First-principles data

One Ne atom in carbon-doped oxide (SiCOH) with two CH3 for every three Si (amorphous Si27C18O45H54 model) (bottleneck geometry for a single cell: centre to nearest atom of the empty glass 1.91 Å, shortest guest–glass separation Ne···H 2.45 Å) was studied in r2SCAN+rVV10 (remark: the glass is a bond-switching model; a lower path may be missing), where its site-to-site jump distance across the barrier equals 4.3 Å, its maximum net displacement of a glass atom in the jump over the barrier equals 0.2 Å, its diffusion barrier of that individual hop from its less stable site, with coarser settings equals 0.08 eV and its E_TS − E(deeper site) for that single hop at coarser settings equals 0.11 eV.
One CH4 molecule in SiCO glass without hydrogen (carbon content 9 at.%, represented by Si42C10O64) (closest guest–host pair H···O at 2.12 Å, in one cell's bottleneck, bounded by a ring of 7 Si plus 7 O and centred 2.31 Å from the nearest atom of the glass without the guest) was studied in r2SCAN+rVV10 (remark: the glass is a bond-switching model), where its site-to-site jump distance across the barrier equals 7.7 Å, its maximum net displacement of a glass atom in the jump over the barrier equals 0.2 Å, its diffusion barrier of that individual hop from its less stable site, with coarser settings equals 1.28 eV and its E_TS − E(deeper site) for that single hop at coarser settings equals 1.71 eV.
One NO molecule in OSG (SiCOH) with one methyl group per three Si atoms (modeled as Si30C10O55H30) (bottleneck geometry for a single cell: centre to nearest atom of the empty glass 1.66 Å, shortest guest–glass separation N···H 2.18 Å) was studied in r2SCAN+rVV10 (remark: the glass is a bond-switching model; the search can miss sites where the gas takes an electron or reacts; the barrier is only a lower bound for its path; the top is approximate, as no saddle converged), where its site-to-site jump distance across the barrier equals 3.7 Å and its maximum net displacement of a glass atom in the jump over the barrier equals 1.9 Å.
One H2 molecule in non-crystalline Si2N2O (at one supercell's bottleneck, ringed by 7 Si, 5 N and 2 O atoms and centred 1.96 Å from the nearest atom of the empty host, with a closest H–O contact of 1.99 Å) was studied in r2SCAN+rVV10 (remark: a learned potential made the glass), where its site-to-site jump distance across the barrier equals 2.6 Å, its maximum net displacement of a glass atom in the jump over the barrier equals 0.2 Å, its diffusion barrier of that individual hop from its less stable site, with coarser settings equals 0.47 eV and its E_TS − E(deeper site) for that single hop at coarser settings equals 0.54 eV.
One triplet O2 molecule in regular-density glassy SiO2 (structure created by bond switching) (single-cell bottleneck, ring: 7 Si + 7 O, centre to nearest atom of unperturbed glass: 2.36 Å, shortest contact: O–O 2.48 Å) was studied in r2SCAN+rVV10 (remark: the glass is a bond-switching model; the search can miss sites where the gas takes an electron or reacts), where its site-to-site jump distance across the barrier equals 6.7 Å, its maximum net displacement of a glass atom in the jump over the barrier equals 0.1 Å, its diffusion barrier of that individual hop from its less stable site, with coarser settings equals 0.92 eV and its E_TS − E(deeper site) for that single hop at coarser settings equals 0.97 eV.
One NH3 molecule in amorphous SiO2 (OH/Si = 1/6, modeled as Si36O75H6) (closest guest–host pair H···O at 2.02 Å, in one cell's bottleneck, bounded by a ring of 10 Si plus 10 O and centred 2.21 Å from the nearest atom of the glass without the guest) was studied in r2SCAN+rVV10 (remark: the glass is a bond-switching model; a lower path may be missing), where its site-to-site jump distance across the barrier equals 1.7 Å, its maximum net displacement of a glass atom in the jump over the barrier equals 1.4 Å, its diffusion barrier of that individual hop from its less stable site, with coarser settings equals 0.01 eV and its E_TS − E(deeper site) for that single hop at coarser settings equals 0.69 eV.
One triplet O2 molecule in OSG (SiCOH) with a Si-CH₂-Si to Si-O-Si ratio of 1:3 (Si₃₂C₁₆O₄₈H₃₂ cell) (at one cell's bottleneck, in a ring of 8 Si, 2 C and 6 O atoms, centred 2.11 Å from the nearest atom of the undisturbed glass, closest contact O to H 2.23 Å) was studied in r2SCAN+rVV10 (remark: the glass is a bond-switching model; the search can miss sites where the gas takes an electron or reacts), where its site-to-site jump distance across the barrier equals 6.3 Å, its maximum net displacement of a glass atom in the jump over the barrier equals 0.1 Å, its diffusion barrier of that individual hop from its less stable site, with coarser settings equals 0.79 eV and its E_TS − E(deeper site) for that single hop at coarser settings equals 0.85 eV.